First-principles data

When Nb substituting for Al at the Σ5 (310)[001] symmetric tilt grain boundary in CsCl-type RhAl (substituting on the most compressed Al site, one solute atom per 0.84 nm²) is calculated with r²SCAN (remark: not checked against measurements), the segregation energy from a substitutional site in bulk RhAl (negative if bound) is -0.75 eV.